{"compound": "La₅RuBi₂", "space_group": "Pnma", "method": "r²SCAN+rVV10", "average Bader charge of La [e]": 1.09, "average Bader charge of Ru [e]": -2.04, "average Bader charge of Bi [e]": -1.70}
{"compound": "MnGeF₆", "space_group": "R-3", "method": "r²SCAN+U", "average Bader charge of Mn [e]": 1.71, "average Bader charge of Ge [e]": 2.82, "average Bader charge of F [e]": -0.76}
{"compound": "K₂Pd₃NpS₆", "space_group": "Fmmm", "method": "r2SCAN", "average Bader charge of K [e]": 0.86, "average Bader charge of Pd [e]": 0.28, "average Bader charge of Np [e]": 1.98, "average Bader charge of S [e]": -0.76}
{"compound": "La4AgN", "space_group": "Pmmn", "method": "r2SCAN", "average Bader charge of La [e]": 0.90, "average Bader charge of Ag [e]": -1.81, "average Bader charge of N [e]": -1.79}
{"compound": "Li₂Mn₃O₇", "space_group": "P-1", "method": "r²SCAN+U", "average Bader charge of Li [e]": 0.91, "average Bader charge of Mn [e]": 1.99, "average Bader charge of O [e]": -1.11}
{"compound": "Ta3C2", "space_group": "R-3m", "method": "r2SCAN", "average Bader charge of Ta [e]": 1.33, "average Bader charge of C [e]": -1.99}
{"compound": "La₃Pd₂₀Si₆", "space_group": "Fm-3m", "method": "r2SCAN", "average Bader charge of La [e]": 1.62, "average Bader charge of Pd [e]": -0.47, "average Bader charge of Si [e]": 0.77}
{"compound": "Ba3InTc2O9", "space_group": "P63/mmc", "method": "r2SCAN", "average Bader charge of Ba [e]": 1.61, "average Bader charge of In [e]": 2.01, "average Bader charge of Tc [e]": 2.12, "average Bader charge of O [e]": -1.23}
{"compound": "Mo₂Co₃Ir₃", "space_group": "Amm2", "method": "r2SCAN", "average Bader charge of Mo [e]": 0.97, "average Bader charge of Co [e]": 0.06, "average Bader charge of Ir [e]": -0.71}
{"compound": "Zn₁₂Al₁₇", "space_group": "I-43m", "method": "r2SCAN", "average Bader charge of Zn [e]": -0.65, "average Bader charge of Al [e]": 0.46}
{"compound": "ordered In₀.₅Ga₁.₅O₃", "space_group": "Cm", "method": "r2SCAN", "average Bader charge of In [e]": 2.00, "average Bader charge of Ga [e]": 1.96, "average Bader charge of O [e]": -1.31}
{"compound": "natisite-type lithium vanadyl silicate", "method": "r²SCAN+U", "average Bader charge of Li [e]": 0.91, "average Bader charge of V [e]": 2.16, "average Bader charge of Si [e]": 3.31, "average Bader charge of O [e]": -1.46}
{"compound": "ThInH", "space_group": "Cmcm", "method": "r2SCAN", "average Bader charge of Th [e]": 1.65, "average Bader charge of In [e]": -0.95, "average Bader charge of H [e]": -0.70}
{"compound": "Cs₂AgCuBr₄Cl₂", "space_group": "I4/mmm", "method": "r²SCAN+U+rVV10", "average Bader charge of Cs [e]": 0.86, "average Bader charge of Ag [e]": 0.69, "average Bader charge of Cu [e]": 0.75, "average Bader charge of Br [e]": -0.48, "average Bader charge of Cl [e]": -0.62}
{"compound": "MnF2·2H2O", "space_group": "C2/m", "method": "r²SCAN+U+rVV10", "average Bader charge of Mn [e]": 1.64, "average Bader charge of O [e]": -1.29, "average Bader charge of H [e]": 0.65, "average Bader charge of F [e]": -0.83}
{"compound": "MgFe₂₂B₆", "space_group": "Fm-3m", "method": "r2SCAN", "average Bader charge of Mg [e]": 1.58, "average Bader charge of Fe [e]": 0.20, "average Bader charge of B [e]": -0.98}
{"compound": "La2Ga3Ge", "space_group": "Fmmm", "method": "r2SCAN", "average Bader charge of La [e]": 1.42, "average Bader charge of Ga [e]": -0.60, "average Bader charge of Ge [e]": -1.04}
{"compound": "Ba₃Sr₂Ag₂", "space_group": "C2/m", "method": "r2SCAN", "average Bader charge of Ba [e]": 0.81, "average Bader charge of Sr [e]": 0.62, "average Bader charge of Ag [e]": -1.84}
{"compound": "MnO(SeO4)", "space_group": "C2/c", "method": "r²SCAN+U", "average Bader charge of Mn [e]": 2.06, "average Bader charge of Se [e]": 2.97, "average Bader charge of O [e]": -1.01}
{"compound": "Hf2Ti3Sb2", "space_group": "C2/m", "method": "r2SCAN", "average Bader charge of Hf [e]": 0.65, "average Bader charge of Ti [e]": 0.71, "average Bader charge of Sb [e]": -1.71}
{"compound": "Ag₅Bi₂F₁₂", "space_group": "C2/m", "method": "r2SCAN", "average Bader charge of Ag [e]": 0.84, "average Bader charge of Bi [e]": 2.29, "average Bader charge of F [e]": -0.73}
{"compound": "SbXeF₇", "space_group": "P2₁/c", "method": "r²SCAN+rVV10", "average Bader charge of Sb [e]": 3.39, "average Bader charge of Xe [e]": 1.32, "average Bader charge of F [e]": -0.67}
{"compound": "LiMgScBr₆", "space_group": "P-31c", "method": "r²SCAN+rVV10", "average Bader charge of Li [e]": 0.92, "average Bader charge of Mg [e]": 1.72, "average Bader charge of Sc [e]": 1.93, "average Bader charge of Br [e]": -0.76}
{"compound": "Sc₂Ti₃TaN₆", "space_group": "C2/m", "method": "r2SCAN", "average Bader charge of Sc [e]": 1.77, "average Bader charge of Ti [e]": 1.83, "average Bader charge of Ta [e]": 2.15, "average Bader charge of N [e]": -1.86}